Simulation summary

With DD-PBE0 on HSE06 geometries, we obtain for Mo substituting for Hf in baddeleyite-type HfO2 (charge -3, spin 1/2, about C1 symmetry, nucleus: Mo with 5 O at 2.04 to 2.27 Å and 1 Hf at 2.74 Å, part of the defect and with the most spin) (remark: not checked against measurements; this charge is never the stable one) an eQV_zz/h for ⁹⁵Mo of -4.11 MHz.